Simulation summary

Calculations on L12 Cu₃Au with PBEsol (remark: doubtful) yield a mean carrier speed at the Fermi energy of 8.466 10⁵ m/s.
With r2SCAN+D3(BJ), we obtain for monoclinic Mg₂CdSn₅O₈ (Pm, No. 6) (P = 6 GPa) an average volume per atom of 15 A^3/atom.
With LAK, we obtain for rhombohedral BiRuSc₂O₆ (R3, No. 146) (cell parameters taken from BiRuFe₂O₆) a N(E) within ~0.2 eV of E_F of 0.388 states/eV per atom, a spin polarization P close to the Fermi level of -99.98 % and a largest local spin magnetic moment μ_spin of 0.789 μ_B.
With PBE, we obtain for trigonal GaScN₂ (P3m1, No. 156) a harmonic mean of the directional hole effective masses of 2.503 m_0.